## Al7SnSe6S2 (space group Cm), middle pair
SevenNet-l3i5+D3(BJ) (machine-learned potential) results
E(pair) − E(isolated defects): 0.159 eV

## Sb$_7$SeSi$_4$Sr$_6$ (space group P1), two dopants in close proximity
r2SCAN results
remark: doubtful: the reference from which the result counts may be unsound
E(pair) − E(isolated defects): 0.728 eV

## Ge$_{16}$Sb$_2$Si$_{15}$Sn$_3$ (space group Cm), two dopants in close proximity
PBEsol results
remark: doubtful: it includes the strain energy of another functional's geometry
E(pair) − E(isolated defects): 0.028 eV

## ClCu$_2$Na$_4$S$_7$Ti$_2$ (space group Pmm2), pair in the middle configuration
r2SCAN results
remark: doubtful: the cells may differ in a second way, such as a distortion that only some of them made, so their differences needn't come from the stated change
E(pair) − E(isolated defects): 0.052 eV

## Al2B12CN13 (space group P1), middle pair
r2SCAN+rVV10 results
remark: doubtful: it includes the strain energy of another functional's geometry
E(pair) − E(isolated defects): -0.378 eV

## Co$_2$Fe$_3$MnNi$_{10}$ (space group Pmm2), two dopants in close proximity
MEAM (force field) results
remark: doubtful: the cells may differ in a second way, such as a distortion that only some of them made, so their differences needn't come from the stated change
E(pair) − E(isolated defects): -0.033 eV

## Cd$_4$Mg$_2$S$_9$TeZn$_4$ (space group Cm), two dopants in close proximity
LDA results
remark: doubtful: it includes the strain energy of another functional's geometry
E(pair) − E(isolated defects): -1.010 eV

## Mg$_9$STe$_8$ (space group Cm), pair in the middle configuration
r2SCAN results
E(pair) − E(isolated defects): -0.108 eV

## AgCu$_7$N$_3$Pb (space group Cm), two dopants in close proximity
LDA results
remark: doubtful: it includes the strain energy of another functional's geometry
E(pair) − E(isolated defects): -1.088 eV

## CoGe$_4$Si$_{11}$ (space group Cm), pair in the middle configuration
SevenNet-l3i5 (machine-learned potential) results
E(pair) − E(isolated defects): 0.192 eV

## SbSi$_7$ (space group R3m), two dopants in close proximity
PBEsol results
remark: doubtful
E(pair) − E(isolated defects): 0.245 eV

## Sb$_2$Se$_{25}$ (space group P1), two dopants in close proximity
PBE results
remark: doubtful: it includes the strain energy of another functional's geometry
E(pair) − E(isolated defects): 0.473 eV

## YTh3P7Cl (space group Cm), far pair
PBEsol results
remark: doubtful
E(pair) − E(isolated defects): 1.323 eV

## CIn$_2$N$_7$Sc$_4$Y$_2$ (space group Fdd2), distant dopant pair
SevenNet-0 (machine-learned potential) results
E(pair) − E(isolated defects): 0.043 eV

## HMoO$_5$W (space group Imm2), distant dopant pair
PBE+rVV10L+U results
remark: doubtful: it includes the strain energy of another functional's geometry
E(pair) − E(isolated defects): -0.178 eV

## Ge$_3$PSi$_{12}$ (space group P1), distant dopant pair
PBEsol results
remark: doubtful
E(pair) − E(isolated defects): -0.006 eV

## As$_3$In$_8$P$_6$Ru (space group Cm), two dopants in close proximity
PBE results
remark: doubtful: it includes the strain energy of another functional's geometry
E(pair) − E(isolated defects): -0.282 eV

## Al$_9$AuPd$_5$ (space group C2/m), two dopants in close proximity
PET-OMAD-S (machine-learned potential) results
E(pair) − E(isolated defects): 0.090 eV

## GaGe$_8$Si$_3$ (space group P1), distant dopant pair
PBE results
remark: doubtful
E(pair) − E(isolated defects): -0.058 eV

## Al$_6$Ga$_2$N$_7$Si (space group Pm), distant dopant pair
PBE results
remark: doubtful: it includes the strain energy of another functional's geometry
E(pair) − E(isolated defects): -0.973 eV

## Pt$_2$S$_7$SbSn$_2$ (space group Cm), two dopants in close proximity
PBE results
remark: doubtful: it includes the strain energy of another functional's geometry
E(pair) − E(isolated defects): 0.376 eV

## Ge$_7$SSi$_8$ (space group R3m), distant dopant pair
r2SCAN results
remark: doubtful: it includes the strain energy of another functional's geometry
E(pair) − E(isolated defects): 0.411 eV

## AsSe$_7$Sn$_2$Ti$_2$ (space group P3m1), pair in the middle configuration
PET-MAD-S 1.6 (machine-learned potential) results
remark: doubtful: it includes the strain energy of another functional's geometry
E(pair) − E(isolated defects): -0.057 eV

## CuLi$_5$Nb$_2$S$_8$ (space group P$\bar{4}$m2), distant dopant pair
r2SCAN+D3(BJ) results
E(pair) − E(isolated defects): 0.094 eV

## Al6InGeP6As2 (space group P1), close pair
CHGNet 0.3.0 (machine-learned potential) results
E(pair) − E(isolated defects): 0.006 eV

## As$_8$Ga$_7$Hg (space group Cm), two dopants in close proximity
PBE results
remark: doubtful
E(pair) − E(isolated defects): 0.072 eV

## MgAl7P8 (space group Fmm2), close pair
SCAN results
remark: doubtful: it includes the strain energy of another functional's geometry
E(pair) − E(isolated defects): 0.033 eV

## In3Al6CN8 (space group P1), close pair
r2SCAN+D4 results
remark: doubtful: it includes the strain energy of another functional's geometry
E(pair) − E(isolated defects): -0.685 eV

## PSi$_7$ (space group R$\bar{3}$m), two dopants in close proximity
r2SCAN results
remark: doubtful: it includes the strain energy of another functional's geometry
E(pair) − E(isolated defects): 0.044 eV

## AsS$_6$Se$_5$Ta$_6$ (space group Cm), distant dopant pair
PET-OMAD-S (machine-learned potential) results
remark: doubtful: it includes the strain energy of another functional's geometry
E(pair) − E(isolated defects): -0.053 eV

## ClTe$_8$Zn$_9$ (space group R3m), distant dopant pair
PBE+D4+U results
remark: doubtful: it includes the strain energy of another functional's geometry
E(pair) − E(isolated defects): 0.076 eV

## CoRu7Ge4Si4 (space group P1), far pair
r2SCAN results
remark: doubtful: it includes the strain energy of another functional's geometry
E(pair) − E(isolated defects): -0.053 eV